DFT results

Formula	Space group	Functional	Highest magnetic moment on any atom [Bohr magnetons]
Ti3RuO8	Cm	r2SCAN+U	1.02